Calculated properties

Q: What does RPBE on r²SCAN geometries give for gallium in an interstitial position (Ga<sub>i</sub>) in HfN (hafnium(III) nitride) (Fm-3m) (remark: not checked against measurements; it pushes an atom of N off its site)?
A: The heat of solution of Ga from bulk gallium is 8.14 eV.

Q: What does r2SCAN give for interstitial N in Mo2C (Pbcn) (most stable site, N takes a site of C and pushes that atom out, N next to 6 Mo and 1 C, host C displaced off the lattice sites, N taken from N2 gas) (remark: not checked against measurements; the lowest interstitial has a host atom off its site, which may take a high barrier to reach; in the undisturbed crystal it would dissolve less, bind to vacancies more strongly and perhaps move faster)?
A: The energy of solution ΔE<sub>sol</sub> (ZPE not included) is 0.63 eV and the E<sub>sol</sub> (with ZPE) is 0.65 eV.

Q: What does RPBE on r²SCAN geometries give for a germanium-for-boron substitution (GeB) in NbB<sub>2</sub> (niobium diboride) (P6/mmm) (remark: not checked against measurements)?
A: The solution energy of Ge relative to bulk Ge and bulk B is 4.63 eV.

Q: What does RPBE on r²SCAN geometries give for Al on Si's site in Ni2Si (Pnma) (remark: not checked against measurements)?
A: The solution energy of Al relative to bulk Al and bulk Si is -0.07 eV.

Q: What does PBEsol on r²SCAN geometries give for an extra Co atom in amorphous GeSe (charge 0, mean over cells' lowest sites) (remark: not checked against measurements; a learned potential made the glass; an electronic state is unsure)?
A: The insertion energy relative to bulk Co is -0.19 eV and the solution energy relative to an isolated Co atom is -6.01 eV.

Q: What does PBEsol on r²SCAN geometries give for a palladium-for-tantalum substitution (PdTa) in TaN (tantalum(III) nitride) (P-6m2) (remark: not checked against measurements)?
A: The solution energy of Pd relative to bulk Pd and bulk Ta is 3.92 eV.

Task: estimate the optB86b-vdW on r²SCAN geometries result for silver in an interstitial position (Ag<sub>i</sub>) in HfB<sub>2</sub> (hafnium diboride) (P6/mmm) (remark: not checked against measurements; may not be converged with the cell's size; it pushes an atom of B off its site).
Answer: heat of solution of Ag from bulk silver 10.46 eV

Q: What does r2SCAN give for an iron-for-molybdenum substitution (FeMo) in MoC (molybdenum monocarbide) (P-6m2) (remark: not checked against measurements)?
A: The solution energy of Fe relative to bulk Fe and bulk Mo is 2.34 eV.

Task: estimate the r2SCAN result for a niobium-for-nickel substitution (NbNi) in NiAl (nickel monoaluminide) (Pm-3m) (rich limits set by the pure elements or spontaneous vacancies, ignoring other compounds) (remark: not checked against measurements).
Answer: solution energy of Nb under Ni-rich conditions, relative to bulk Nb 2.70 eV and solution energy of Nb under Al-rich conditions, relative to bulk Nb 1.65 eV

Q: What does r²SCAN+rVV10 on r²SCAN geometries give for an extra Ir atom in hydrogenated amorphous silicon, with 10% H (charge 0, mean over cells' lowest sites) (remark: not checked against measurements; a learned potential made the glass; an electronic state is unsure; the glass settled further in some cells)?
A: The insertion energy relative to bulk Ir is -1.12 eV and the solution energy relative to an isolated Ir atom is -8.70 eV.

Q: What does r2SCAN give for a gallium-for-silicon substitution (GaSi) in TiSi<sub>2</sub> (titanium disilicide) (Cmcm) (the lowest of the inequivalent sites) (remark: not checked against measurements)?
A: The solution energy of Ga relative to bulk Ga and bulk Si is -0.03 eV.

Q: What does DD-PBE0 on r²SCAN geometries give for an extra iridium atom in a low-density model of amorphous SiO<sub>2</sub> (charge 0, mean over cells' lowest sites) (remark: not checked against measurements; the glass is a bond-switching model)?
A: The solution energy relative to an isolated Ir atom is -1.47 eV.

Q: What does RPBE on rescaled r²SCAN geometries give for iodine trapped by the ruthenium vacancy in RuSi (ruthenium monosilicide) (Pm-3m) (I next to 8 Si and 6 Ru, including the vacancy's formation, I taken from HI with release of H2, removed Ru referred to the pure element) (remark: not checked against measurements)?
A: The energy of solution ΔE<sub>sol</sub> (ZPE not included) is 8.70 eV and the ZPE-corrected solution energy (ZPE from r2SCAN) is 8.71 eV.

Task: estimate the RPBE on rescaled r²SCAN geometries result for chlorine trapped by the titanium vacancy in Ti<sub>2</sub>CN (I4<sub>1</sub>/amd) (Cl next to 5 Ti and 4 C and 5 N, host C displaced off the lattice sites, including the vacancy's formation, Cl taken from Cl2 gas, removed Ti referred to the pure element) (remark: not checked against measurements).
Answer: energy of solution ΔE<sub>sol</sub> (ZPE not included) 6.25 eV and ZPE-corrected solution energy (ZPE from r2SCAN) 6.30 eV

Task: estimate the r2SCAN result for Os on Nb's site in NbN (P-6m2) (remark: not checked against measurements).
Answer: solution energy of Os relative to bulk Os and bulk Nb 4.67 eV

Task: estimate the optB86b-vdW on r²SCAN geometries result for Sn on V's site in V2AlC (P63/mmc) (remark: not checked against measurements).
Answer: solution energy of Sn relative to bulk Sn and bulk V 4.32 eV

Task: estimate the DD-PBE0 on r²SCAN geometries result for an extra Rh atom in amorphous MgAl2O4 (charge -1, Fermi level at mid-gap, mean over cells' lowest sites) (remark: not checked against measurements; a learned potential made the glass).
Answer: solution energy relative to an isolated Rh atom 0.22 eV

Q: What does RPBE on r²SCAN geometries give for a titanium-for-rhodium substitution (TiRh) in RhSi (rhodium monosilicide) (Pnma) (remark: not checked against measurements)?
A: The solution energy of Ti relative to bulk Ti and bulk Rh is 0.99 eV.

Q: What does PBEsol on r²SCAN geometries give for a vanadium-for-molybdenum substitution in MoP (molybdenum monophosphide) (P-6m2) (rich limits set by the pure elements or spontaneous vacancies, ignoring other compounds) (remark: not checked against measurements)?
A: The solution energy of V under Mo-rich conditions, relative to bulk V is -0.33 eV and the solution energy of V under P-rich conditions, relative to bulk V is -1.86 eV.

Q: What does DD-PBE0 on r²SCAN geometries give for an added Ru atom in a-La<sub>2</sub>Hf<sub>2</sub>O<sub>7</sub> (charge +2, Fermi level at mid-gap, mean over cells' lowest sites) (remark: not checked against measurements; a learned potential made the glass; the glass settled further in some cells)?
A: The solution energy relative to an isolated Ru atom is -3.31 eV.

Task: estimate the RPBE on r²SCAN geometries result for lithium in an interstitial position (Li<sub>i</sub>) in Ta<sub>5</sub>N<sub>6</sub> (P6<sub>3</sub>/mcm) (remark: not checked against measurements).
Answer: heat of solution of Li from bulk lithium -0.77 eV

Task: estimate the r²SCAN+rVV10 on r²SCAN geometries result for an added Co atom in a-TeO<sub>2</sub> (charge +3, Fermi level at mid-gap, mean over cells' lowest sites) (remark: not checked against measurements; a learned potential made the glass).
Answer: insertion energy relative to bulk Co 0.53 eV and solution energy relative to an isolated Co atom -4.37 eV

Q: What does RPBE on r²SCAN geometries give for an osmium-for-zirconium substitution (OsZr) in ZrB<sub>2</sub> (zirconium boride) (P6/mmm) (rich limits set by the pure elements or spontaneous vacancies, ignoring other compounds) (remark: not checked against measurements; may not be converged with the cell's size)?
A: The solution energy of Os under Zr-rich conditions, relative to bulk Os is 4.96 eV and the solution energy of Os under B-rich conditions, relative to bulk Os is 1.97 eV.

Task: estimate the r2SCAN result for gold in an interstitial position (Au<sub>i</sub>) in TiTaN<sub>2</sub> (I4<sub>1</sub>/amd) (an ordered alloy) (remark: not checked against measurements; it pushes an atom of N off its site).
Answer: heat of solution of Au from bulk gold 10.31 eV